Relaxed structures from a DFT study of atomic I adsorbed on Si-terminated MnP-type RhSi(011) (axes b < a < c) precovered with 12.6 Si per nm²

They can include metastable forms and reference structures, such as a clean host or a free molecule. Learned potentials proposed many of the starting structures, and made any amorphous part.

A slab (IRh48Si68), relaxed in rev-vdW-DF2 with the first 48 atoms held:
117
Lattice="13.2151 0 0 -5.5688 11.9845 0 0 0 25" pbc="T T F"
Si 12.645 1.027 6
Si 5.431 1.414 6
Si 7.949 4.023 6
Si 0.735 4.41 6
Si 3.253 7.019 6
Si 9.255 7.406 6
Si -1.443 10.016 6
Si 4.559 10.403 6
Rh 10.353 0.718 6.726
Rh 1.421 2.201 6.726
Rh 5.657 3.714 6.726
Rh 9.94 5.197 6.726
Rh 0.961 6.71 6.726
Rh 5.244 8.194 6.726
Rh -3.735 9.707 6.726
Rh 0.548 11.19 6.726
Rh 3.475 0.243 6.992
Rh 7.711 1.756 6.992
Rh -1.221 3.239 6.992
Rh 3.015 4.752 6.992
Rh 7.298 6.235 6.992
Rh -1.681 7.748 6.992
Rh 2.602 9.231 6.992
Rh 6.838 10.744 6.992
Si 3.701 2.543 7.718
Si 9.702 2.93 7.718
Si -0.995 5.539 7.718
Si 5.006 5.926 7.718
Si 7.524 8.535 7.718
Si 0.31 8.922 7.718
Si 2.828 11.531 7.718
Si -4.386 11.918 7.718
Si 0.161 2.173 8.795
Si 6.162 2.559 8.795
Si 8.68 5.169 8.795
Si 1.466 5.556 8.795
Si 3.984 8.165 8.795
Si -3.23 8.552 8.795
Si -0.712 11.161 8.795
Si 5.289 11.548 8.795
Rh 6.848 0.35 9.521
Rh 11.084 1.863 9.521
Rh 2.152 3.346 9.521
Rh 6.388 4.859 9.521
Rh -2.544 6.343 9.521
Rh 1.692 7.856 9.521
Rh 5.975 9.339 9.521
Rh -3.004 10.852 9.521
Rh 4.215 1.408 9.775
Rh 8.452 2.933 9.824
Rh -0.472 4.405 9.802
Rh 3.763 5.914 9.817
Rh 8.056 7.4 9.793
Rh -0.949 8.903 9.785
Rh 3.343 10.388 9.767
Rh 7.586 11.928 9.758
Si 9.103 0.703 10.528
Si 1.927 1.103 10.482
Si 4.444 3.686 10.545
Si 10.454 4.092 10.489
Si -0.282 6.713 10.52
Si 5.806 7.052 10.503
Si 8.243 9.712 10.465
Si 1.073 10.063 10.474
Si 4.745 9.381 11.545
Si 5.617 0.401 11.578
Si 11.613 0.797 11.568
Si 0.954 3.395 11.604
Si 9.448 6.375 11.633
Si 2.24 6.762 11.576
Si -2.491 9.7 11.583
Si 6.948 3.828 11.666
Rh 3.292 0.053 12.234
Rh 6.763 10.612 12.227
Rh 7.615 1.556 12.392
Rh -1.367 3.055 12.368
Rh 2.922 4.553 12.448
Rh -1.765 7.543 12.416
Rh 2.486 9.09 12.358
Rh 7.164 6.129 12.451
Rh 4.486 7.065 12.547
Rh 8.741 8.563 12.539
Rh -0.23 10.068 12.452
Rh 0.68 1.119 12.612
Rh 9.207 4.066 12.56
Rh 0.28 5.565 12.597
Rh 4.099 11.548 12.632
Rh 4.985 2.599 12.659
Si 1.711 11.281 13.239
Si 2.659 2.299 13.336
Si 5.225 4.862 13.348
Si -2.043 5.324 13.341
Si 0.557 7.93 13.313
Si 6.392 8.406 13.266
Si -4.162 10.857 13.269
Si 9.978 1.829 13.365
Si -0.514 2.222 14.403
Si 1.911 5.507 14.409
Si 5.597 10.432 14.386
Si 6.539 1.417 14.535
Si 3.07 7.699 14.475
Si -1.942 11.288 14.558
Si 3.255 10.061 14.734
Si 7.372 11.904 14.846
Si 9.029 4.906 14.858
Si 7.621 6.813 14.877
Si -1.991 7.757 14.881
Si 4.149 1.547 14.998
Si 8.554 2.608 15.034
Si -0.19 4.497 14.966
Si 5.206 6.486 15.035
Si 9.065 8.646 15.013
Si -0.344 9.546 15.014
Si 1.389 11.161 15.789
Si -2.115 5.591 15.902
Si -3.964 10.827 15.875
I 4.196 2.704 17.233

A slab (IRh48Si68), relaxed in rev-vdW-DF2 with the first 48 atoms held:
117
Lattice="13.2151 0 0 -5.5688 11.9845 0 0 0 25" pbc="T T F"
Si 12.645 1.027 6
Si 5.431 1.414 6
Si 7.949 4.023 6
Si 0.735 4.41 6
Si 3.253 7.019 6
Si 9.255 7.406 6
Si -1.443 10.016 6
Si 4.559 10.403 6
Rh 10.353 0.718 6.726
Rh 1.421 2.201 6.726
Rh 5.657 3.714 6.726
Rh 9.94 5.197 6.726
Rh 0.961 6.71 6.726
Rh 5.244 8.194 6.726
Rh -3.735 9.707 6.726
Rh 0.548 11.19 6.726
Rh 3.475 0.243 6.992
Rh 7.711 1.756 6.992
Rh -1.221 3.239 6.992
Rh 3.015 4.752 6.992
Rh 7.298 6.235 6.992
Rh -1.681 7.748 6.992
Rh 2.602 9.231 6.992
Rh 6.838 10.744 6.992
Si 3.701 2.543 7.718
Si 9.702 2.93 7.718
Si -0.995 5.539 7.718
Si 5.006 5.926 7.718
Si 7.524 8.535 7.718
Si 0.31 8.922 7.718
Si 2.828 11.531 7.718
Si -4.386 11.918 7.718
Si 0.161 2.173 8.795
Si 6.162 2.559 8.795
Si 8.68 5.169 8.795
Si 1.466 5.556 8.795
Si 3.984 8.165 8.795
Si -3.23 8.552 8.795
Si -0.712 11.161 8.795
Si 5.289 11.548 8.795
Rh 6.848 0.35 9.521
Rh 11.084 1.863 9.521
Rh 2.152 3.346 9.521
Rh 6.388 4.859 9.521
Rh -2.544 6.343 9.521
Rh 1.692 7.856 9.521
Rh 5.975 9.339 9.521
Rh -3.004 10.852 9.521
Rh 4.217 1.401 9.777
Rh 8.449 2.929 9.821
Rh -0.474 4.403 9.803
Rh 3.759 5.91 9.806
Rh 8.06 7.397 9.793
Rh -0.952 8.908 9.777
Rh 3.346 10.397 9.758
Rh 7.589 11.933 9.766
Si 8.237 9.721 10.45
Si 9.097 0.708 10.534
Si 1.947 1.085 10.508
Si 4.451 3.687 10.548
Si 10.451 4.086 10.492
Si -0.293 6.714 10.509
Si 5.817 7.039 10.499
Si 1.063 10.078 10.464
Si 4.735 9.355 11.54
Si 5.617 0.404 11.587
Si 11.614 0.787 11.569
Si 0.95 3.381 11.599
Si 9.439 6.353 11.636
Si 2.218 6.736 11.574
Si -2.491 9.737 11.597
Si 6.927 3.819 11.69
Rh 6.753 10.601 12.239
Rh 2.436 9.077 12.267
Rh 3.32 0.104 12.371
Rh 7.619 1.546 12.423
Rh -1.369 3.038 12.378
Rh -1.776 7.526 12.386
Rh -0.252 10.055 12.443
Rh 2.918 4.545 12.458
Rh 7.155 6.136 12.471
Rh 4.419 7.065 12.458
Rh 8.739 8.545 12.478
Rh 0.68 1.109 12.616
Rh 4.993 2.6 12.638
Rh 9.205 4.054 12.562
Rh 0.273 5.547 12.581
Rh 4.082 11.506 12.602
Si 6.398 8.345 13.249
Si 1.702 11.254 13.236
Si 2.657 2.335 13.341
Si -2.044 5.31 13.346
Si 0.558 7.926 13.28
Si -4.169 10.823 13.257
Si 9.971 1.794 13.363
Si 5.205 4.904 13.391
Si -0.523 2.188 14.408
Si 1.891 5.576 14.372
Si 5.549 10.341 14.368
Si 6.496 1.392 14.565
Si 3.189 9.741 14.59
Si -1.945 11.16 14.599
Si 3.556 7.343 14.719
Si -2.051 7.702 14.844
Si 7.323 11.836 14.794
Si 9.047 4.828 14.889
Si 7.534 6.637 14.928
Si 4.118 1.451 15
Si 8.548 2.536 15.044
Si -0.161 4.469 14.976
Si 8.96 8.522 14.966
Si -0.345 9.429 15.005
Si 5.341 5.92 15.546
Si 1.438 11.004 15.742
Si -4.029 10.708 15.823
Si -2.105 5.555 15.897
I 5.132 4.669 17.701
